{"formula": "amorphous InGaZnO4", "case": "O atom (neighbours Ga at 2.05 Å (which has 6 O), Zn at 2.05 Å (5 O), Ga at 2.09 Å (4 O), In at 2.15 Å (5 O); 2.85 Å from the defect) at an O vacancy (charge 0; the missing O was bonded to 2 Ga and 1 Zn; nearest metals Ga at 1.6 Å, Zn at 1.6 Å, Ga at 1.7 Å, Zn at 3.1 Å and In at 3.3 Å)", "xc": "LAK with a full core hole on r2SCAN geometries", "remark": "such values missed their lab check; a learned potential made the glass", "shift in the O K-edge absorption threshold with respect to the same atom without the defect [eV]": -0.09, "O K-edge NEXAFS centroid shift referenced to the same atom without the defect [eV]": -0.09}
{"formula": "a-In–Ga–Zn–O with cation ratio In:Ga:Zn = 4:2:3", "case": "O atom (of a hydroxyl; neighbours Ga at 1.93 Å (which has 4 O), In at 2.28 Å (6 O); H at 1.010 Å; 1.01 Å from the defect) at interstitial H (charge +1; as a hydroxyl; nearest metals Ga at 2.4 Å, In at 2.7 Å, Ga at 2.8 Å, In at 2.8 Å and In at 2.8 Å)", "xc": "r2SCAN with a full core hole", "remark": "such values missed their lab check; a learned potential made the glass", "shift in the O K-edge absorption threshold with respect to the same atom without the defect [eV]": 1.79, "O K-edge NEXAFS centroid shift referenced to the same atom without the defect [eV]": 1.41}
{"formula": "a-In–Ga–Zn–O with cation ratio In:Ga:Zn = 2:1:1", "case": "O atom (of a hydroxyl; neighbours Zn at 2.04 Å (which has 4 O), In at 2.14 Å (6 O), Ga at 2.18 Å (5 O); H at 1.022 Å; 1.02 Å from the defect) at interstitial H (charge +1; as a hydroxyl; nearest metals Zn at 2.4 Å, Ga at 2.5 Å, In at 2.6 Å, In at 2.7 Å and In at 2.7 Å)", "xc": "r2SCAN with a full core hole", "remark": "such values missed their lab check; a learned potential made the glass", "shift in the O K-edge absorption threshold with respect to the same atom without the defect [eV]": 1.72, "O K-edge NEXAFS centroid shift referenced to the same atom without the defect [eV]": 0.88}
{"formula": "amorphous In-Ga-O with In:Ga = 1:1", "case": "O atom (of a hydroxyl; neighbours Ga at 1.93 Å (which has 5 O), In at 2.12 Å (5 O); H at 0.993 Å; 0.99 Å from the defect) at interstitial H (charge +1; as a hydroxyl; nearest metals Ga at 2.4 Å, In at 2.6 Å, In at 2.6 Å, In at 2.9 Å and In at 3.2 Å)", "xc": "r2SCAN with half a core hole", "remark": "such values missed their lab check; a learned potential made the glass", "shift in the O K-edge absorption threshold with respect to the same atom without the defect [eV]": 1.70, "O K-edge NEXAFS centroid shift referenced to the same atom without the defect [eV]": 1.51}
{"formula": "glassy In2O3", "case": "O atom (of a hydroxyl; neighbours In at 2.23 Å (which has 6 O), In at 2.28 Å (6 O), In at 2.29 Å (6 O); H at 0.986 Å; 0.99 Å from the defect) at interstitial H (charge +1; as a hydroxyl; nearest metals In at 2.9 Å, In at 2.9 Å, In at 2.9 Å, In at 3.1 Å and In at 3.1 Å)", "xc": "r2SCAN with half a core hole", "remark": "such values missed their lab check; a learned potential made the glass", "shift in the O K-edge absorption threshold with respect to the same atom without the defect [eV]": 2.62, "O K-edge NEXAFS centroid shift referenced to the same atom without the defect [eV]": 1.70}
{"formula": "a-In–Ga–Zn–O with cation ratio In:Ga:Zn = 1:3:6", "case": "O atom (neighbours Zn at 1.88 Å (which has 4 O), Zn at 1.99 Å (4 O), Zn at 2.03 Å (4 O), Zn at 2.09 Å (4 O); 3.8 Å from the defect) at an O vacancy (charge 0; the missing O was bonded to 2 Ga and 2 Zn; nearest metals Ga at 1.4 Å, Ga at 1.6 Å, Zn at 2.1 Å, Zn at 2.5 Å and Zn at 3.3 Å)", "xc": "r2SCAN with a full core hole", "remark": "such values missed their lab check; a learned potential made the glass", "shift in the O K-edge absorption threshold with respect to the same atom without the defect [eV]": 0.02, "O K-edge NEXAFS centroid shift referenced to the same atom without the defect [eV]": 0.14}
{"formula": "a-In–Ga–Zn–O with cation ratio In:Ga:Zn = 1:3:2", "case": "O atom (of a hydroxyl; neighbours Ga at 1.97 Å (which has 4 O), Zn at 2.00 Å (4 O), Zn at 2.08 Å (4 O); H at 1.013 Å; 1.01 Å from the defect) at interstitial H (charge +1; as a hydroxyl; nearest metals Ga at 2.5 Å, Zn at 2.6 Å, Zn at 2.6 Å, Zn at 2.7 Å and Zn at 2.7 Å)", "xc": "r2SCAN with half a core hole", "remark": "such values missed their lab check; a learned potential made the glass", "shift in the O K-edge absorption threshold with respect to the same atom without the defect [eV]": 2.16, "O K-edge NEXAFS centroid shift referenced to the same atom without the defect [eV]": 1.46}
{"formula": "amorphous In-Zn-O with In:Zn = 1:1", "case": "O atom (neighbours Zn at 1.99 Å (which has 3 O), In at 2.08 Å (5 O), In at 2.11 Å (5 O), Zn at 2.42 Å (4 O); 2.39 Å from the defect) at an O vacancy (charge 0; the missing O was bonded to 1 In and 3 Zn; nearest metals Zn at 1.5 Å, Zn at 1.7 Å, Zn at 1.7 Å, Zn at 2.7 Å and In at 3.0 Å)", "xc": "r2SCAN with half a core hole", "remark": "such values missed their lab check; a learned potential made the glass; it may ionize in a larger cell; includes a lasting rearrangement of the glass", "shift in the O K-edge absorption threshold with respect to the same atom without the defect [eV]": -0.66, "O K-edge NEXAFS centroid shift referenced to the same atom without the defect [eV]": -0.44}